Simulation summary

| compound | space group | case | method | result |
|---|---|---|---|---|
| SnSi4C5 | R3m | at 9 GPa | GGA-PBE | lowest zone-center optical phonon frequency (negative if imaginary) 97.96 cm^-1 |
| chalcopyrite copper gallium diselenide | I4̄2d | under an applied pressure of 1 GPa | r²SCAN | lowest zone-center optical phonon frequency (negative if imaginary) 64.46 cm^-1 |
| Zr2SSe3 | - | sheet | r²SCAN | ionisation energy 5.92 eV |
| LiZnPS₄ (lithium zinc thiophosphate) | I4̄ | under an applied pressure of 2 GPa | PET-OMat-S (machine-learned potential) | lowest zone-center optical phonon frequency (negative if imaginary) 86.05 cm^-1 |
| TiSiO₄ (titanium orthosilicate) | P3̄m1 | at the lattice parameters of GeSiO₄ | GGA-PBE | calculated direct band gap 3.742 eV |
| ordered Sn₀.₁₂₅Ge₀.₆₂₅Si₀.₂₅ | P3m1 | P3m1 ordering, 30% unlike pairs | GFN1-xTB (tight binding) | energy difference ΔE with respect to the P3m1 arrangement having 20% dissimilar-atom pairs 1.129 meV atom⁻¹ |
| BaY₂Zr | P6̄m2 | - | PET-MAD-S 1.6 (machine-learned potential) | lowest zone-center optical phonon frequency (negative if imaginary) 25.09 cm^-1 |
| ordered In₀.₂₅Ga₀.₂₅Al₀.₅P | Cm | - | LDA | formation energy per atom -0.46 eV/atom |
| ordered Hf₀.₅Zr₀.₅C | R3̄m | - | SevenNet-l3i5 (machine-learned potential) | formation energy per atom -0.93 eV/atom |
| ordered Ge₀.₇₅Si₀.₂₅O₂ | P2/m | biaxial ε∥ = +2%, (100) plane | GW (G₀W₀@PBE) | calculated Eg 4.18 eV |
| L12 lanthanum tristannide | - | +0.75% uniaxial deformation along [001] | LDA | lowest zone-center optical phonon frequency (negative if imaginary) 49.12 cm^-1 |
| Sb₂RuAlO₆ | C2/m | under an applied pressure of 3 GPa | GGA-PBEsol | cell parameter a 5.738 Å; b-axis length 5.283 Å; unit-cell edge length c 7.538 Å; crystallographic density Dx 6.805 g/cm³; average nearest-neighbor distance 1.931 Å; shortest bond length from Al to its first coordination sphere 1.819 Å |